{"compound": "Cu", "space_group": "Fm-3m", "system": "cleavage through a sheet of In on Cu sites in the (111) plane, 4.52 In per nm² or 1 per 4 primitive cells of the plane, neutral cell, cut between atomic planes 2.06 Å apart", "method": "r²SCAN", "remark": "this method missed its lab check", "E_seg per In atom (bulk → relaxed cleavage surface, negative values weaken cohesion) [eV]": -1.34, "relative change in relaxed W_sep vs. the pure crystal [%]": -30.8}